DFT results

Compound; Symmetry; Case; Functional; Remark; Result
Ti4InC2P; P-6m2; -; HISS; -; mean density of states in a window of roughly ±0.2 eV centred on EF 0.360 states/eV per atom
Ta2W2Ir; I4/mmm; -; r2SCAN+rVV10; -; mean density of states in a window of roughly ±0.2 eV centred on EF 0.718 states/eV per atom
NbMo5; Cmmm; constrained to the VMo5 lattice; OFR2; -; mean density of states in a window of roughly ±0.2 eV centred on EF 0.511 states/eV per atom
NbCu2; P6/mmm; at p = 12 GPa; MS0; -; "mean density of states in a window of roughly ±0.2 eV centred on EF 0.287 states/eV per atom; Fermi velocity averaged over the Fermi surface 5.697 10⁵ m/s"
VPd2Al; Fm-3m; on the lattice of VNi2Al; hybrid DFT (HSE06); -; "mean density of states in a window of roughly ±0.2 eV centred on EF 0.409 states/eV per atom; spin polarization near EF 19.44 %; largest local spin magnetic moment μ_spin 1.951 μ_B"
WTaC2; Pmm2; -; r2SCAN-L; -; "mean density of states in a window of roughly ±0.2 eV centred on EF 0.646 states/eV per atom; Fermi velocity averaged over the Fermi surface 3.526 10⁵ m/s"
Ni2AuAl; P4/mmm; -; DFT (LDA); doubtful: the average over energy may be far from the value at the Fermi level itself, and can even change the other way; "mean density of states in a window of roughly ±0.2 eV centred on EF 0.355 states/eV per atom; Fermi velocity averaged over the Fermi surface 2.695 10⁵ m/s"
PdAg5; Cmmm; biaxially strained by +1.6% in the (100) plane; DFT (PBEsol); -; "mean density of states in a window of roughly ±0.2 eV centred on EF 0.282 states/eV per atom; ΔE vs. the undeformed cell 2.694 meV per atom; mean in-plane stress σ∥ (positive = tensile) 1.604 GPa"
CoNiGeSi3; R3m; uniaxial ε_[0001] = +1.6%, ε⊥ = 0; revTPSS; -; mean density of states in a window of roughly ±0.2 eV centred on EF 0.202 states/eV per atom
TaInS2; P-6m2; [0001] axis strained uniaxially by +2.4%; TPSS; -; "mean density of states in a window of roughly ±0.2 eV centred on EF 0.385 states/eV per atom; Fermi velocity averaged over the Fermi surface 5.133 10⁵ m/s; uniaxial stress (tension positive) 2.589 GPa"
In2B3P5; Imm2; constrained to the Ga2B3P5 lattice; TASK; -; mean density of states in a window of roughly ±0.2 eV centred on EF 0.041 states/eV per atom
Ti3Te4; R-3m; -; rVV10; -; "mean density of states in a window of roughly ±0.2 eV centred on EF 1.147 states/eV per atom; spin polarization near EF 72.12 %; Hill-averaged shear modulus GH 13.69 GPa; aggregate Young's modulus Y (VRH) 36.37 GPa; second-order elastic constant C11 65.61 GPa; second-order elastic constant C12 14.55 GPa"
ScZrRuAu; P4mm; -; DFT (r2SCAN); -; "mean density of states in a window of roughly ±0.2 eV centred on EF 0.699 states/eV per atom; direction-averaged Drude plasma frequency 5.005 eV; in-plane Drude plasma frequency 4.627 eV; ħω_p,c 5.685 eV; direction-averaged resistivity scaling figure of merit (ρ0λ) 10.90 10⁻¹⁶ Ω m²; in-plane ρ0 × λ (⊥ c) 12.68 10⁻¹⁶ Ω m²"
HfV3CN3; Amm2; constrained to the HfNb3CN3 lattice; HISS; doubtful: the run may have ended in a false, metastable or unconverged electronic or spin state; mean density of states in a window of roughly ±0.2 eV centred on EF 0.193 states/eV per atom
YPd2Al; P63/mmc; -; hybrid DFT (HSE06); -; mean density of states in a window of roughly ±0.2 eV centred on EF 0.460 states/eV per atom
niobium monoxide; Pm-3m; at p = 2.5 GPa; BEEF-vdW; -; mean density of states in a window of roughly ±0.2 eV centred on EF 0.389 states/eV per atom
1T-zirconium ditelluride; P-3m1; uniaxial ε_[1-100] = +4.5%, ε⊥ = 0; rVV10; -; "mean density of states in a window of roughly ±0.2 eV centred on EF 0.289 states/eV per atom; Fermi velocity averaged over the Fermi surface 3.554 10⁵ m/s; ΔE vs. the undeformed cell 12.80 meV per atom; uniaxial stress (tension positive) 2.851 GPa"
Ba2ZrNbO6; Fm-3m; at p = 6 GPa; optB88-vdW; -; mean density of states in a window of roughly ±0.2 eV centred on EF 0.213 states/eV per atom
Ta2Rh2In; I4/mmm; -; optB88-vdW; -; mean density of states in a window of roughly ±0.2 eV centred on EF 0.713 states/eV per atom
Ga3Al2N4P; R3m; biaxially strained by +1% in the (10-10) plane; optB88-vdW; -; mean density of states in a window of roughly ±0.2 eV centred on EF 0.061 states/eV per atom
CoPt8; I4/mmm; at p = 15 GPa; hybrid DFT (HSE06); -; "mean density of states in a window of roughly ±0.2 eV centred on EF 0.598 states/eV per atom; spin polarization near EF 3.75 %; largest local spin magnetic moment μ_spin 2.481 μ_B"
BaSr3Pd; Pm-3m; -; TPSS; doubtful; mean density of states in a window of roughly ±0.2 eV centred on EF 0.860 states/eV per atom
CdWN2; P6_3mc; constrained to the ZnWN2 lattice; r2SCAN+SOC; -; mean density of states in a window of roughly ±0.2 eV centred on EF 0.045 states/eV per atom
Cd4SnTe5; I4/mmm; -; DFT (r2SCAN); -; mean density of states in a window of roughly ±0.2 eV centred on EF 0.228 states/eV per atom
MoNi2Al3; P4/mmm; -; hybrid DFT (HSE06); -; mean density of states in a window of roughly ±0.2 eV centred on EF 0.274 states/eV per atom
HgInAt4; I-4; -; r2SCAN+SOC; -; mean density of states in a window of roughly ±0.2 eV centred on EF 0.527 states/eV per atom
TaIr; P4/mmm; -; DFT (LDA); -; "mean density of states in a window of roughly ±0.2 eV centred on EF 0.710 states/eV per atom; Fermi velocity averaged over the Fermi surface 6.614 10⁵ m/s"
Ca2AuB; R3m; -; hybrid DFT (HSE06); -; "mean density of states in a window of roughly ±0.2 eV centred on EF 0.540 states/eV per atom; Fermi velocity averaged over the Fermi surface 4.782 10⁵ m/s"
MnAl2; P6/mmm; -; DFT (PBEsol); not the ground state; "mean density of states in a window of roughly ±0.2 eV centred on EF 0.630 states/eV per atom; Fermi velocity averaged over the Fermi surface 3.283 10⁵ m/s; spin polarization near EF -13.41 %; largest local spin magnetic moment μ_spin 1.698 μ_B"
Sr2AgSi; Amm2; -; LAK; -; "mean density of states in a window of roughly ±0.2 eV centred on EF 0.573 states/eV per atom; Fermi velocity averaged over the Fermi surface 3.399 10⁵ m/s"
Ca2AuAg; Fm-3m; -; DFT (LDA); -; "mean density of states in a window of roughly ±0.2 eV centred on EF 0.715 states/eV per atom; Fermi velocity averaged over the Fermi surface 6.233 10⁵ m/s"
tetrapalladium sulfide; P-42_1c; [110] axis strained uniaxially by -1%; DFT (LDA); -; mean density of states in a window of roughly ±0.2 eV centred on EF 0.529 states/eV per atom